First-principles data

crystal; symmetry; system; method; remark; result
initially bare C-type (bixbyite) Y2O3(111) after HCl adsorption to a surface coverage of 6.2 per square nanometer; -; reaction HCl(g) → HCl(surface, split or whole), 1.94 nm² cell; RPBE//r2SCAN+rVV10; "not checked against measurements; a rebuilt layer, which a real surface needn't reach"; "mean ΔE_rxn from zero up to this coverage -1.40 eV; mean energy change of the reaction on going from 4.6 nm⁻² to this coverage -0.45 eV"
gas-phase ion-pair formation e⁻ + Ru(allyl)(CO)2 → Ru(CO)2⁺ + allyl⁻ + e⁻; -; -; PBE0-D3(BJ)//ωB97X-D3(BJ); not checked against measurements; thermochemical threshold Eth(0 K) 10.18 eV
F in place of one Ir atom 0.7 Å below the stepped Ir(211) surface; -; F relaxes off the site; rev-vdW-DF2; "this method missed its lab check on pure metals; metastable, as the impurity lies lower away from the site"; "E_sub (F from HF(g) − ½H2(g), Ir to Ir(s)) 1.82 eV; E_seg (vs. equivalent site 4.6 Å deep, negative when this site is preferred) -2.57 eV"
rhodium silicide; Pnma; H_i; PBEsol + defect scattering theory; "not checked against measurements; only the initial slope, as a whole at.% may add far less; may not be converged with the cell's size"; Δρ0,avg/c in the dilute limit 26.7 μΩ cm per at.%
gas-phase ion-pair formation e⁻ + SiMe(NH2)3 → Si(NH2)3⁺ + CH3⁻ + e⁻; -; -; CCSD(T)//ωB97X-D3(BJ); not checked against measurements; thermochemical threshold Eth(0 K) 9.32 eV
SiO2/Si(110) stack; -; "Si atom (bonded to 2 O at 1.64 to 1.68 Å and 2 Si at 2.35 to 2.37 Å; 2.4 Å from the defect's centre; 0.9 Å into the Si from the interface) at a Si vacancy (charge 0; 1.0 Å into the Si from the interface) in a stack"; HSE06 ΔSCF; "atoms' shifts narrowly missed their lab check; one small model of the interface; atoms move off their sites; the frozen core made Si's shifts 12% too large in test molecules"; EB(Si 2p, with defect) − EB(Si 2p, same atom without defect) 1.03 eV
(0001)-oriented α-quartz (SiO2) with surface fluorine at an areal density of 9.7 atoms/nm²; -; "etch step (*O)SiF3 + HF(g) + HF(g) → *OH + HF(g) + SiF4(g) (HF breaking the last Si-O back bond, with a second HF as the proton's relay; once the site has reacted with 1 HF), 1.44 nm² cell"; r2SCAN+rVV10; one edge is a state of the slab's back; "E_HOMO − E_vac of the slab before reaction -9.24 eV; LUMO level of the slab before the etch step (E_vac = 0) -2.67 eV; vacuum-referenced energy of the slab's highest occupied state after reaction and desorption of any volatile product -9.00 eV; E_LUMO − E_vac of the slab (after the step, any gaseous product desorbed) -2.51 eV"
hydroxylated wurtzite ZnO(0001) (5.6 bridging OH/nm²); -; "surface O atom (bonded to H and Zn, and to Al of the adsorbate; donating an H bond to O; 0.6 Å above the adsorbate-free surface's top heavy atom; one of 2 alike) beside reacted AlMe2Cl (split into C2H6Al (on O) and Cl (on Zn)), coverage 0.92 per nm²"; r2SCAN ΔSCF on r2SCAN+rVV10 geometries; "its lab check passed, but had no case like this; the slab has an unscreened polarization field; other products may be lower"; O 1s final-state shift vs. the substrate line 1.39 eV
aqueous cleavage of the Si-O bond of SiF2-O in the ring SiF2O(SiH2O)4 (a cluster model of SiO2) by water (helped by H3PO4); -; 3 further explicit waters, etchant at 1 mol/L, associative path; ωB97M-V/SMD//B3LYP-D4; "this method missed its lab check; in ωB97M-V/SMD it lies below a neighboring minimum, so is no barrier from that side"; ΔG of TS2 vs. separated reactants (H transfer, 25 °C) 44.6 kJ mol⁻¹
gas-phase dissociative electron attachment e⁻ + SnH2Et → SnHEt⁻ + H; -; -; CCSD(T)//ωB97X-D3(BJ); not checked against measurements; thermochemical threshold Eth(0 K) 1.00 eV
cleavage of hydrogen from surface-bound Si3H8, with SiH3SiHSiH3 and H both staying adsorbed, on C54-TiSi2(111) terminated by silicon; -; -; RPBE//rev-vdW-DF2; "it probably has a faster way to split; the top lies below the separated reactants or products"; ETS − E(gas-phase reactant) 0.25 eV
the gas-phase ion-pair formation e⁻ + OsCl → Os⁺ + Cl⁻ + e⁻; -; -; B2GP-PLYP-D3(BJ)//ωB97X-D3(BJ); "not checked against measurements; includes a large, rough spin-orbit shift"; thermochemical threshold Eth(0 K) 8.42 eV
β-Si3N4(10-10) with 4.5 NH2 and 4.5 NH per nm²; -; "surface Si atom (bonded to 4 N; 1.7 Å below the surface's top heavy atom; one of 6 alike)"; r2SCAN on r2SCAN+rVV10 geometries; -; "Bader charge on Si in the ground state 3.08 e; q_Bader(Si) with the core hole (hole charge included) 3.06 e"
isolated neutral Co–Sr diatomic system; -; lowest electronic state found, spin-unrestricted; scalar-relativistic r2SCAN; spin-contaminated, so the true ground state's may differ; "twice the total spin projection (2S_z) at 0.6 Å 1; twice the total spin projection (2S_z) at 2 Å 1; twice the total spin projection (2S_z) at 2.2 Å 1"
isolated neutral Y–W diatomic system; -; lowest electronic state found, positive if the W end is positive; scalar-relativistic r2SCAN; -; "electric dipole moment μ(r = 0.35 Å) -1.76 D; electric dipole moment μ(r = 0.4 Å) -0.05 D; electric dipole moment μ(r = 0.45 Å) -1.64 D; electric dipole moment μ(r = 0.5 Å) -0.52 D; electric dipole moment μ(r = 0.6 Å) 1.05 D; electric dipole moment μ(r = 0.7 Å) 0.92 D"
CaZrO3 with the perovskite structure; -; (001) film at -1% biaxial strain, space group P21/m, pseudocubic axes a ≤ b; PBEsol; not checked against measurements; "cell length a 3.951 Å; unit cell parameter b 3.951 Å; c lattice parameter 4.021 Å; formula unit volume Vfu 62.74 Å³; average inter-octahedral bond angle at the shared anions 144.4 deg; maximum deviation of the cell angles from 90° 2.0 deg"